First-principles data

The (110) surface of tetragonal O6 Rh2 Te1 in No. 136 (terminated by 3 O over Rh4Te2O6) was studied in r2SCAN, where its E_vac − EF equals 6.21 eV.

The (100) surface of CuIr2O6 in P42/mnm (ending in 3 O over CuIr2) was studied in r2SCAN, where its E_vac − EF equals 6.54 eV.

Within r2SCAN, the (100) surface of orthorhombic Gd1 In2 Rh1 in No. 63 (terminated by Gd1 In2 Rh1 over Gd1 In2 Rh1) is found to have an E_vac − EF of 4.03 eV.

Within r2SCAN, the (001) surface of YPt3P in P4mm (ending in P over 2 Pt) is found to have an E_vac − EF of 4.93 eV.

The (100) surface of orthorhombic Ba2 In4 Pd1 Pt1 in No. 38 (terminated by half a layer of In over In and BaPt) was studied in r2SCAN, where its E_vac − EF equals 4.19 eV.

Within r2SCAN, the (110) surface of tetragonal Se1 Zr3 in No. 86 (terminated by Zr over Zr and ZrSe) is found to have an E_vac − EF of 3.04 eV.

Within r2SCAN, the (001) surface of orthorhombic Ag1 In1 Sc1 Sn1 in No. 47 (terminated by AgIn over ScSn) is found to have an E_vac − EF of 4.25 eV.

Within r2SCAN+rVV10, the (110) surface of Ba3InO in Pm-3m (ending in half a plane of Ba over BaInO) is found to have an E_vac − EF of 2.17 eV.

The (021) surface of orthorhombic Au1 Eu1 In2 in No. 63 (terminated by Eu over In) was studied in r2SCAN, where its E_vac − EF equals 3.35 eV.

Within r2SCAN, the (011) surface of orthorhombic Co4 Hf1 Sc3 in No. 47 (terminated by half a layer of ScCo over ScCo and HfCo) is found to have an E_vac − EF of 3.23 eV.

Within r2SCAN, the (101) surface of tetragonal Pd5 S1 Sc1 in No. 123 (terminated by Pd over Pd and ScS) is found to have an E_vac − EF of 4.29 eV.

The (100) surface of A15 Zr3Sn in Pm-3n (ending in Zr over Zr2Sn) was studied in r2SCAN, where its E_vac − EF equals 3.24 eV.